NaCrF4 in P-42_1m, no. 113 by r2SCAN -> highest magnetic moment on any atom 2.34 Bohr magnetons, spontaneous magnetization 0.00 T, magnetic energy difference ΔE = E_other − EFM (lowest-energy other order) -9 meV per magnetic atom